First-principles data

[DFT-PBEsol] Sr2HfZrO6 (Fm-3m): mean electronic relative permittivity = 4.536, long-wavelength refractive index (mean over directions) = 2.130, birefringence (extraordinary less ordinary index) = 0.000
[DFT (LDA)] Mg6SiCTe2 (Fm-3m) (remark: doubtful): mean electronic relative permittivity = 13.40, long-wavelength refractive index (mean over directions) = 3.660
[DFT-PBEsol] PbGeN6Br2 (Pm): mean electronic relative permittivity = 5.696, long-wavelength refractive index (mean over directions) = 2.387
[r2SCAN+D3(BJ)] In4SeS7 (Cm) (remark: doubtful): mean electronic relative permittivity = 7.073, long-wavelength refractive index (mean over directions) = 2.660
[DFT-PBEsol] SbAs3N4O4 (P1): mean electronic relative permittivity = 4.233, long-wavelength refractive index (mean over directions) = 2.057
[DFT-PBEsol] titanium orthosilicate (P63mc): mean electronic relative permittivity = 2.595, long-wavelength refractive index (mean over directions) = 1.611, birefringence (extraordinary less ordinary index) = 0.004
[DFT-PBEsol] Li3Al2GaO6 (Cm): mean electronic relative permittivity = 3.317, long-wavelength refractive index (mean over directions) = 1.821
[DFT-PBEsol] Y2TaNbN4O2 (C2): mean electronic relative permittivity = 10.52, long-wavelength refractive index (mean over directions) = 3.244